Simulation summary

InAlNAs [R3m] by MS2 => volume 17 Å^3/atom
LaBiAl2O6 (lanthanum bismuth aluminum oxide) [Imm2] by GGA-PBEsol => volume 11 Å^3/atom
TiCrN2 (titanium chromium nitride) [P3m1], -1.5% uniaxial strain parallel to [0001] by GGA-PBE => volume 11 Å^3/atom
Ga5AlN5P [Cm] by GGA-PBE => volume 13 Å^3/atom